Computed values

Crystal	Case	Theory	Remark	Nearest surface Mo distance from adsorbate I [Å]	Intramolecular C–H bond length of the adsorbed species [Å]	r(C–C) within the adsorbate [Å]	Intramolecular C–I bond length of the adsorbed species [Å]
CH3CH2I on O-precovered Mo(110) (10.7 O/nm²)	1.12 nm² cell	rev-vdW-DF2	the layer has a lower arrangement that the search missed	2.89	1.10	1.50	2.27